crystal; symmetry; system; functional; remark; result
Ni-Au-Al compound Ni2AuAl; P4/mmm; -; HSE12s; -; lowest zone-centre optic mode frequency (negative when imaginary) 123.4 cm-1
Ba2Au4ZnGaIn2; C222; biaxially strained by +2% in the (001) plane; BEEF-vdW; -; "ΔE vs. the undeformed cell 2.428 meV atom⁻¹; direction-averaged in-plane stress σ_ip (positive for tension) 0.889 GPa"
silver mercury indium selenide (AgHg2InSe4); I-42m; -; DFT-PBEsol; -; E_form -0.3 eV/atom
MgCdSn2P2As2; P1; ε_[100] = -1.5%, uniaxial; DFT-PBEsol; -; computed E_gap 0.5 eV
palladium antimonide (PdSb2); Pnnm; ε_[010] = -2.4%, uniaxial; DFT-PBEsol; -; "DOS within ~0.2 eV of E_F 0.370 states/eV per atom; ΔE vs. the undeformed cell 5.735 meV atom⁻¹; σ (uniaxial, tension positive) -3.392 GPa"
CaMgPd2Zn; I-4m2; -; PET-MAD-S 1.6 (machine-learned potential); without LO-TO splitting; highest optical phonon frequency at Γ 273 cm-1
Ba-Mg-Pd-Ag compound BaMgPd2Ag2; P-3m1; -; DFT-PBEsol; -; "DOS within ~0.2 eV of E_F 0.414 states/eV per atom; C11 90.97 GPa; C12 83.89 GPa; C13 26.39 GPa; C33 84.37 GPa; C44 7.29 GPa"
ZrSe2I2; C2/m; +2% biaxial strain in the (001) plane; GW (G₀W₀@r2SCAN); -; computed direct gap E_g,dir 2.365 eV